DFT results

| compound | space group | system | method | calculated energy gap [eV] | lab value |
|---|---|---|---|---|---|
| SrIrZn2 | Cm | - | DFT-HSE06 | 0.00 | - |
| magnesium orthosilicate | Cmc2_1 | at 10 GPa | DFT-HSE06 | 7.34 | Mg2SiO4 (forsterite, Pnma) at ambient pressure: band gap = 7.8 eV |